Calculated properties

Task: estimate the HSE06 on r²SCAN geometries result for an O atom (bonded to 2 In and 2 Zn; 3.19 Å from the defect) at interstitial H (charge +1; as a hydroxyl; nearest metals In at 2.6 Å, Zn at 2.6 Å, Ga at 2.7 Å, In at 2.8 Å and Zn at 2.8 Å) in InGaZnO4 in a low-density amorphous state at 5.24 g/cm³ (remark: such values missed their lab check; a learned potential made the glass).
Answer: quadrupole coupling C_Q of ¹⁷O 2.52 MHz